DFT results

According to MACE-MPA-0 (machine-learned potential), the (100) surface of SrMnIrP2 (space group I-4m2) (3.9 Å film) has a surface energy of 1.07 J/m2.
At the HSE06 level, the tetragonal Y₅PtSe₄(100) surface (space group I4/mmm, #139) (thickness t = 6.0 Å) (remark: doubtful: it includes the strain energy of another functional's geometry) shows a surface energy of 1.03 J/m2.
At the HISS level, the hexagonal Zr₂NiZn₃(101̄0) surface (space group P6₃/mmc, #194) (thickness t = 4.4 Å) (remark: doubtful: it includes the strain energy of another functional's geometry) shows a surface energy of 1.67 J/m2.
At the MACE-MPA-0 (machine-learned potential) level, the monoclinic ordered InCl₀.₆I₀.₄(100) surface (space group C2/m, #12) (thickness t = 6.3 Å) shows a surface energy of 0.07 J/m2.
According to HSEsol, the rhombohedral Mo₆Ni₇(101̄1) surface (space group R3̄m, #166) (thickness t = 12.1 Å) (remark: doubtful: it includes the strain energy of another functional's geometry) has a surface energy of 3.13 J/m2.
At the vdW-DF2 level, the orthorhombic CuNiSbS₃(010) surface (space group P2₁2₁2₁, #19) (thickness t = 7.4 Å) (remark: doubtful: it includes the strain energy of another functional's geometry) shows a surface energy of 0.48 J/m2.
According to HSE06, the hexagonal Ba₂Cu₆P₃(101̄0) surface (space group P6̄2m, #189) (thickness t = 20.0 Å) (remark: doubtful: it includes the strain energy of another functional's geometry) has a surface energy of 0.59 J/m2.
At the r2SCAN level, the (010) surface of RbCl2F (space group Cm) (6.9 Å film) shows a surface energy of 0.14 J/m2.
At the HSE06 level, the orthorhombic LiCaAs(001) surface (space group Pnma, #62) (thickness t = 11.8 Å) shows a surface energy of 0.85 J/m2.
At the PBEsol level, the tetragonal Sc₄O₅(001) surface (space group I4/m, #87) (thickness t = 8.6 Å) shows a surface energy of 0.99 J/m2.
At the HISS level, the tetragonal Zr₃Ag₅(110) surface (space group P4/mmm, #123) (thickness t = 11.8 Å) (remark: doubtful: it includes the strain energy of another functional's geometry) shows a surface energy of 1.30 J/m2.
At the r2SCAN level, the monoclinic ZnSnPSb(010) surface (space group Cc, #9) (thickness t = 12.7 Å) shows a surface energy of 0.62 J/m2.
According to PBEsol, the rhombohedral VFe₄AlSi₂(112̄0) surface (space group R3̄m, #166) (thickness t = 3.9 Å) (remark: doubtful) has a surface energy of 2.64 J/m2.
At the HSEsol level, the (110) surface of SnCoGe (space group F-43m) (18.7 Å film) (remark: doubtful: it includes the strain energy of another functional's geometry) shows a surface energy of 1.28 J/m2.
According to PBEsol, the tetragonal Y₄ScCu₅(101) surface (space group P4/mmm, #123) (thickness t = 13.3 Å) has a surface energy of 1.56 J/m2.
According to r2SCAN, the tetragonal Y₃AgCu₂(110) surface (space group P4/mmm, #123) (thickness t = 7.4 Å) has a surface energy of 1.16 J/m2.
At the GAM level, the double perovskite calcium magnesium tungstate(010) surface (thickness t = 8.3 Å) (remark: doubtful: it includes the strain energy of another functional's geometry) shows a surface energy of 1.15 J/m2.
At the PET-MAD-S 1.6 (machine-learned potential) level, the (110) surface of Ti2NbRh3 (space group P4/mmm) (8.2 Å film) shows a surface energy of 2.12 J/m2.
According to HSE06, the rhombohedral MnNi₃(0001) surface (space group R3̄m, #166) (thickness t = 4.0 Å) (remark: doubtful: it includes the strain energy of another functional's geometry) has a surface energy of 1.72 J/m2.
According to HSE06, the cubic RhCoZnSn(110) surface (space group F4̄3m, #216) (thickness t = 8.6 Å) (remark: doubtful: it includes the strain energy of another functional's geometry) has a surface energy of 1.16 J/m2.
According to HSE06, the (101) surface of Ru2IrSi3 (space group P4/mmm) (11.2 Å film) (remark: doubtful: it includes the strain energy of another functional's geometry) has a surface energy of 1.69 J/m2.
At the PBEsol level, the cubic MgS₂(110) surface (space group Pa3̄, #205) (thickness t = 8.6 Å) shows a surface energy of 0.82 J/m2.
At the MACE-MPA-0 (machine-learned potential) level, the tetragonal NiCu₂Si(100) surface (space group I4̄m2, #119) (thickness t = 9.0 Å) shows a surface energy of 1.56 J/m2.
According to MACE-MPA-0 (machine-learned potential), the (010) surface of In3Ga2P4Sb (space group Cm) (8.2 Å film) has a surface energy of 0.52 J/m2.
At the r2SCAN level, the tetragonal HfNi₂Cu(100) surface (space group I4/mmm, #139) (thickness t = 7.5 Å) shows a surface energy of 2.34 J/m2.
At the mBEEF level, the (100) surface of In5PAs4 (space group Imm2) (8.5 Å film) (remark: doubtful: it includes the strain energy of another functional's geometry) shows a surface energy of 0.53 J/m2.
According to r2SCAN+SOC, the orthorhombic TiTa₂Mo(010) surface (space group Immm, #71) (thickness t = 4.6 Å) has a surface energy of 2.49 J/m2.
At the PET-OMAD-S (machine-learned potential) level, the (11-20) surface of Ca2LaN2 (space group R-3m) (3.7 Å film) shows a surface energy of 0.53 J/m2.
At the HSE06 level, the (110) surface of Au5Zn4Ge (space group P4/mmm) (4.5 Å film) (remark: doubtful: it includes the strain energy of another functional's geometry) shows a surface energy of 0.57 J/m2.
At the WC level, the orthorhombic CsPdCl₃(110) surface (space group Ibam, #72) (thickness t = 8.3 Å) (remark: doubtful: it includes the strain energy of another functional's geometry) shows a surface energy of 0.13 J/m2.
According to HSE06, the monoclinic Pd₇InSb₂As₂(001) surface (space group C2/m, #12) (thickness t = 15.1 Å) (remark: doubtful: it includes the strain energy of another functional's geometry) has a surface energy of 1.29 J/m2.
According to PET-OMat-S (machine-learned potential), the tetragonal CaAg₄Zn₂(100) surface (space group I4/mmm, #139) (thickness t = 10.4 Å) has a surface energy of 0.85 J/m2.